Simulation summary

Q: What does r2SCAN+rVV10 give for KTaO₃(110) covered by Hf(0001)?
A: The spacing is 1.17 Å.

Task: estimate the r²SCAN result for the Pt₃In–GaN(000-1) interface.
Answer: interface energy 0.59 J/m²

Q: What does r2SCAN+rVV10 give for the Ga₂O₃(100) (C2/m)/TiPtGe(100) (F-43m) interface?
A: The work of separation is 0.89 J/m², the shortest distance across is 2.27 Å and the interface dipole is -0.12 eV.

Q: What does r2SCAN+rVV10 give for the TiRu(110) (Pm-3m)/Al₂O₃(100) (C2/m) interface (remark: this method failed a lab check: work of separation)?
A: The work of separation is 0.95 J/m².

Task: estimate the r2SCAN+rVV10 result for R-3m CuCrO2(1-102) on I-4 ZnGa2Te4(100).
Answer: work of separation 0.31 J/m², shortest distance across 2.88 Å and interface dipole 0.15 eV

Task: estimate the r2SCAN+rVV10 result for YTaO₄(−111) covered by Ru(0001) (remark: this method failed a lab check: a work of adhesion's change between two substrates).
Answer: work of separation 1.25 J/m², work of adhesion (at most twice the metal's surface energy) 1.25 J/m² and contact angle 128 degrees

Q: What does r2SCAN+rVV10 give for I-42d ZnSnAs2(110) on P-4m2 AlInP2(100) [zincblende (110)]?
A: The work of separation is 1.87 J/m², the shortest distance across is 2.33 Å and the interface dipole is -0.09 eV.

Task: estimate the r2SCAN+rVV10 result for the SrZnF₄(101) (I4₁/a)/InGaN₂(010) (Pmc2₁) [wurtzite (10-10)] interface.
Answer: work of separation 1.53 J/m², shortest distance across 1.87 Å and interface dipole 0.39 eV

Task: estimate the r²SCAN result for the TiPt₈–4H-SiC(000-1) interface.
Answer: interface energy 0.38 J/m²

Task: estimate the r2SCAN+rVV10 result for CaO(110) covered by Pt(001).
Answer: spacing 2.23 Å

Task: estimate the r2SCAN+rVV10 with dielectric-dependent hybrid r2SCAN band edges result for the Ga₂AsP(112) (P-4m2) [zincblende (110)]/ZnSiAs₂(110) (I-42d) heterojunction, fit 2 (remark: not checked against measurements).
Answer: valence offset (film less substrate) -0.06 eV and conduction offset (film less substrate) 0.01 eV

Task: estimate the r2SCAN+rVV10 result for the Cu₂GeSe₃(010) (Cc)/SrTiO₃(110) (Pm-3m) interface.
Answer: work of separation 1.06 J/m², shortest distance across 1.83 Å and interface dipole 1.03 eV

Task: estimate the r²SCAN result for Pt in place of Ti at the interface of TiN(111) on 4H-SiC(0001) (3.05×10¹⁴ per cm²) (remark: the contact is strongly strained; a lone dopant may differ; an idealized interface; this method failed its lab check on Si and Ge).
Answer: energy relative to the main interface site (in place of Ti, in the second atomic layer of TiN) 0.00 eV and energy relative to the main interface site (in place of Ti, in the interior of TiN) 0.10 eV

Task: estimate the r2SCAN+rVV10 result for the Pt(111) (Fm-3m)/In₄Sn₃O₁₂(001) (P-1) interface.
Answer: shortest distance across 2.04 Å and interface dipole -0.10 eV

Task: estimate the r2SCAN with HSE06 band edges result for the HfSi₂–Si(111) interface, with Al segregation (remark: this method failed its lab check).
Answer: electron barrier 0.53 eV and hole barrier 0.59 eV

Q: What does r2SCAN+rVV10 give for the Ti₃Ge(110) (I-4)/ScNbO₄(010) (P2/c) interface?
A: The shortest distance across is 1.88 Å and the interface dipole is 0.01 eV.

Q: What does r2SCAN+rVV10 with HSE06 band edges give for Cmcm ScGe(001) on P-3m1 Pr2O2Se(0001) (remark: this method failed a lab check: a barrier's change between two metals on one substrate; 4f levels left out)?
A: The electron barrier is 1.03 eV and the hole barrier is 1.97 eV.

Q: What does r²SCAN give for the TaSi₂–Si(110) interface, with B segregation?
A: The interface energy is 1.58 J/m².

Task: estimate the r2SCAN+rVV10 with HSE06 band edges result for a HfB₂(10-11) (P6/mmm)/BaTiO₃(11-20) (R3m) stack (remark: this method failed a lab check: a barrier's change between two metals on one substrate).
Answer: electron barrier 0.22 eV and hole barrier 3.45 eV

Task: estimate the r²SCAN result for GaN covered by amorphous SnO₂ (remark: a learned potential made the glass).
Answer: insulator density 6.070 g/cm³ and insulator's optical permittivity 4.115

Q: What does r2SCAN+rVV10 give for the HfNCl/MoS₂ vdW heterojunction?
A: The binding energy is 15.08 meV/Å², the spacing is 3.378 Å and the interface dipole is -0.089 eV.

Q: What does r2SCAN+rVV10 give for B₂O₃(01−11) covered by Ag(001)?
A: The spacing is 2.58 Å.

Q: What does r2SCAN with HSE06 band edges give for the amorphous ZrO₂–crystalline Ag₃Pt interface (remark: a learned potential made the glass; doubtful)?
A: The hole barrier is 3.257 eV.

Q: What does r2SCAN+rVV10 with HSE06 band edges give for the SnSe₂/In2Se3-oct vdW heterojunction (remark: this method failed a lab check: barrier for holes)?
A: The hole barrier from the lower sheet into the upper is -0.373 eV.